Simulation summary

According to DFT-r2SCAN, monoclinic LiLa2TcO6 [P2_1/c, monoclinic] has a hole effective mass along the b axis of 3.9 m_0, a hole mass 8° off the a-axis of 4.3 m_0 and an effective hole mass along a direction tilted 8° from the normal to the a–b plane of 25 m_0.